Simulation summary

crystal & system & functional & remark & ΔE relative to the polar Pca2_1 phase [meV per formula unit] \\
\hline
monoclinic (P21/c) HfO2 with Al on 6.25% of the cation sites and compensating vacancies on 1.56% of the O sites & stress-free, one quasi-random Hf30Al2O63 cell & DFT-LDA & not checked against measurements & -46.0 \\